crystal	symmetry	functional	V/N [Å3/atom]
Ag$_2$ZnSnS$_4$	I$\bar{4}$	r²SCAN	23.0